Task: estimate the transition-state theory with Eckart tunneling on CCSD(T)//ωB97X-D3(BJ) result for the gas-phase abstraction ZrF4 + CH3 → ZrF3 + CH3F (remark: not checked against measurements; its basis overbinds saddles with such heavy atoms, so the barrier is probably too low).
Answer: log10 k at 100 °C (high-pressure limit, k in cm³ molecule⁻¹ s⁻¹) -42.2, log10 k at 200 °C (high-pressure limit, k in cm³ molecule⁻¹ s⁻¹) -35.9, log10 k at 300 °C (high-pressure limit, k in cm³ molecule⁻¹ s⁻¹) -31.7 and log10 k at 400 °C (high-pressure limit, k in cm³ molecule⁻¹ s⁻¹) -28.7

Q: What does a mean-field microkinetic model on rev-vdW-DF2 (worse than guessing on published processes) give for Rh(C2H4)2(acac)/O3 thermal ALD of Rh on Rh(211) with an additional H2 pulse at the end of each cycle (doses: 10 Pa for 2 s then 100 Pa for 10 s then 100 Pa for 10 s, with 5 s purges, acac: acetylacetonate) (remark: this model missed its lab check; every site acts as a step edge in the model; the model has no sink for the precursor's carbon, so any that stays limits growth; saturation is unsure, as dense layers rebuild the surface; self-limited growth)?
A: The net per-cycle Rh growth at 100 °C is 1.9 atoms/nm², the net per-cycle Rh growth at 200 °C is 2.0 atoms/nm², the net per-cycle Rh growth at 300 °C is 2.1 atoms/nm² and the net per-cycle Rh growth at 400 °C is 2.2 atoms/nm².

Task: estimate the r²SCAN result for an O atom (bonded to 1 In and 2 Ga; 3.59 Å from the defect) at interstitial H (charge -1; as a hydroxyl; nearest metals In at 2.4 Å, Zn at 2.5 Å, Ga at 2.6 Å, Zn at 2.9 Å and In at 3.0 Å) in non-crystalline InGaZnO4 (remark: such values missed their lab check; a learned potential made the glass; the structure isn't a minimum in HSE06; it may ionize in a larger cell; metals trap two of the electrons, and in HSE06 such forms are almost never as stable as charge +1).
Answer: C_Q(¹⁷O) 4.74 MHz and EFG asymmetry parameter η 0.69

Q: What does HSE06 on r2SCAN+rVV10 geometries give for 2H-MoS2 (P63/mmc) with Nb on 12.5% of the Mo sites (2.3×10²¹ cm⁻³) (bulk layered crystal, periodic array of neutral dopants, at the undoped r2SCAN+rVV10 lattice, no spin-orbit coupling) (remark: this method missed its lab check)?
A: The optical effective mass m*_opt (undoped host, rigid bands, same hole concentration) is 0.880 m_0 and the unscreened ħω_p (undoped host, rigid bands, same hole concentration) is 1.90 eV.

Q: What does rev-vdW-DF2//r2SCAN+rVV10 give for the etch step (*O)SiF3 + CHF3(g) → *OCHF2 + SiF4(g) (CHF3 breaking the last Si-O back bond; once the site has reacted with 1 HF) on a-SiO2 with F at an areal density of 4.1 × 10¹⁴ cm⁻² (four-coordinate Si site, Si-F = 1.56/1.57/1.57 Å and Si-O = 1.61 Å in the initial state, 1.61 Å bond dissociates, 1.45 nm² periodic cell) (remark: not checked against measurements; one patch of a glass that a learned potential made; one site of one small amorphous model; the surface is metastable, as it has a lower form)?
A: The adsorption energy of the pre-reaction complex (negative if exothermic) is -0.16 eV, the net energy change from isolated reactants to isolated products is -0.07 eV, the overall reaction energy at the best site identified (reactants and products both separated) is -0.15 eV, the relative energy of the adsorbed product state (separated reactants = 0) is -0.23 eV and the E_des of the gaseous product is 0.15 eV.

Q: What does r2SCAN-D4//ωB97X-D3(BJ) give for the gas-phase dissociative ionization e⁻ + tBuCHO → (CH3)2CCHO⁺ + CH3 + 2 e⁻ (parent molecule: 2,2-dimethylpropanal)?
A: The 0 K thermochemical limit for the reaction is 11.04 eV.

Q: What does RPBE//r2SCAN+rVV10 give for the etch step *Hf + *OH + HBr(g) → *Hf-Br + H2O(g) (HBr turning OH into H2O; once the site has reacted with 1 HBr) on pristine amorphous HfO2 surface (1.19 nm^2 surface supercell) (remark: not checked against measurements; a better way to the gas may need less; one patch of a glass that a learned potential made; the barrier may be largely the molecule's release from another site)?
A: The overall barrier height with desorption, max(Ej − Ei) for state j after state i is 1.45 eV.

Task: estimate the HSE06 result for AlN (wurtzite), In content 8.33% of all cation sites, In in alternate (0001) layers only (unstrained Al44In4N48 supercell).
Answer: low-frequency dielectric constant for E ⊥ c, clamped cell 8.02 and κ33 (static, fixed strain) 9.39